Simulation summary

At the rVV10 level, manganese at the scandium position (3-fold site) in rhombohedral Ge3 S3 Sc2 Te3 in R3m, #160 (sublattice concentration 1/6) shows a substitution energy of 2.56 eV.
According to HSE, tetragonal Fe3 Mn1 Ni1(110) surface in I4mm, #107 (5.9-Å-thick slab) has a calculated band gap of 0.00 eV.
According to rev-vdW-DF2, hexagonal ordered Ba0.5Ca0.5As(11-20) surface in P-6m2, #187 (9.4-Å-thick slab) (remark: doubtful: it includes the strain energy of another functional's geometry) has a surface energy of 0.86 J/m2.
At the r²SCAN level, tetragonal As4 Cd1 Ge1 In2(100) surface in I-42m, #121 (12.0-Å-thick slab) shows a surface energy of 1.03 J/m2.
According to TM, boron at the carbon position (next to 3 Ta and 3 V) in rhombohedral C2 Hf1 Ta1 V1 in R3m, #160 (sublattice concentration 1/14) has a density of states within about 0.4 eV of the Fermi level of 0.478 states/eV per atom.
At the r²SCAN level, phosphorus at the sulfur position (3-fold site) in a sheet of Pd3 S8 V2 (3.12% P-doped) (remark: doubtful: the cells may differ in a second way, such as a distortion that only some of them made, so their differences needn't come from the stated change) shows a net spin moment of the cell of 1 μB.
At the GGA-PBEsol level, monoclinic Cu2 O4 Zn1 in C2/c, #15 (remark: doubtful: it relaxed to a cell whose proportions differ from the given one's by over 8%) shows a calculated widest gap near the Fermi level of 0.596 eV and a calculated gap between filled and empty levels of 0.596 eV.
According to r²SCAN, Hg substituting for Au in Pd3AuZn4 in P4/mmm (1 in 4) has a lattice constant a of 2.938 Å, a lattice constant c of 13.45 Å, a mean distance from the doped site to its 12 nearest neighbours of 2.873 Å and a change in volume per atom of 0.959 %.
According to MACE-MPA-0 (machine-learned potential), rhombohedral Ir1 Sr2 Zn1 in R3m, #160 (remark: without LO-TO splitting) has a highest zone-center phonon of 204 cm-1.
According to PET-MAD-S 1.6 (machine-learned potential), trigonal Ba1 Be1 H1 P1 in P3m1, #156 has a shear modulus (Hill average) of 43.99 GPa, a Young's modulus (Hill average) of 106.3 GPa, an elastic constant C11 of 122.2 GPa, an elastic constant C12 of 24.30 GPa, an elastic constant C13 of 36.75 GPa and an elastic constant C33 of 107.2 GPa.
At the r²SCAN+rVV10 level, a neutral vacancy on the nitrogen sublattice (site 2 of 3) in monoclinic C1 N6 Ti7 in C2/m, #12 (42-site supercell, all Δμ = 0 relative to the elemental phases) shows a formation energy of 3.18 eV.
According to r²SCAN, monoclinic Cu2 S4 Tl2 Zr1 in C2/m, #12 has a volume of 21.2 Å³/atom.
According to GGA-PBEsol, a neutral vacancy on the titanium sublattice in monoclinic Lu2 O5 Ti1 in C2/c, #15 (32-site supercell, all Δμ = 0 relative to the elemental phases) (remark: doubtful: the cell's symmetry or starting geometry may have kept it from a lower structure) has a formation energy of 15.21 eV.
According to GGA-PBEsol, orthorhombic Fe4 Ni5 Pd1(110) surface in Pmmm, #47 (4.1-Å-thick slab) has a magnetic moment of 1.56 μB/atom.
At the r²SCAN+SOC level, phosphorus at the carbon position (next to 3 Hf and 3 Ti) in rhombohedral C4 Hf1 Ti2 W1 in R-3m, #166 (sublattice concentration 1/16) shows a substitution energy of 1.19 eV.
According to MACE-MPA-0 (machine-learned potential), monoclinic Cd1 Ga6 Hf3 Hg2 in C2/m, #12 has a formation energy of -0.24 eV/atom.
According to r²SCAN, La2Ni4AsPN2 in Amm2 has a formation energy of -0.92 eV/atom.
At the HSE12 level, the (0001) surface of Ru4Rh3 in P63/m (10.7 Å film) (remark: doubtful: it includes the strain energy of another functional's geometry) shows a surface energy of 2.80 J/m2.
According to r²SCAN, zirconium at the niobium position in cubic Al1 Nb1 Ru2 in Fm-3m, #225 (sublattice concentration 1/8) has a substitution energy of -0.20 eV.
According to GGA-PBEsol, orthorhombic Ag2 Cd1 Se4 Sn1 in Fmm2, #42 has a volume of 27.3 Å³/atom.
At the r²SCAN+D3(BJ) level, rhenium at the molybdenum position (site 2 of 2) in orthorhombic Mo2 S8 Ti1 W1 in Pmm2, #25 (sublattice concentration 1/4) shows a density of states within about 0.4 eV of the Fermi level of 0.213 states/eV per atom.
According to HSEsol, tetragonal Br5 In2 K3(110) surface in I4/mmm, #139 (13.0-Å-thick slab) (remark: doubtful: it includes the strain energy of another functional's geometry) has a surface energy of 0.09 J/m2.
According to r²SCAN, a neutral Mo vacancy in VMoMn4 in F-43m (24-atom cell) has a density of states within about 0.4 eV of the Fermi level of 1.264 states/eV per atom.
At the r²SCAN level, Ni8Zr5Ti3 in I4/mmm shows a density of 7.306 g/cm³, a mean distance to the nearest neighbour of 2.638 Å, a lattice constant a of 6.309 Å, a lattice constant c of 12.21 Å, a mean distance from Ti to its 8 nearest neighbours of 2.725 Å and a mean distance from Zr to its 8 nearest neighbours of 2.704 Å.